DFT results

We ran MACE-MPA-0 (machine-learned potential) on Cu2HfMg2O8Si (#12) (remark: doubtful: the cell and its end members may not have kept one structure) and found that its energy relative to the composition-weighted average of MgCuHfO4 and MgCuSiO4 in their Imma forms is 32.94 meV/atom.